With r2SCAN, we obtain for Rh3NiTi8 [P4/mmm] an electrons per atom (filled shells, Ti 3d) of 2.9, a band centre from the Fermi level (filled shells, Ti 3d) of -1.65 eV, an electrons per atom (filled shells, Ni 3d) of 8.8, a band centre from the Fermi level (filled shells, Ni 3d) of -2.50 eV, an electrons per atom (filled shells, Rh 4d) of 8.3 and a band centre from the Fermi level (filled shells, Rh 4d) of -3.45 eV.
With r2SCAN+rVV10 shifted to the HSE06 gap, we obtain for C12H14CdN4O7S [Cc] an onset of direct absorption at 1 per μm of 3.57 eV, a calculated onset above band gap of 0.05 eV, an onset of direct absorption at 10 per μm of 4.84 eV, a direct absorption at 589 nm of 0.00 per μm and an efficiency of an ideal solar cell 0.5 μm thick by direct absorption of 0.8 %.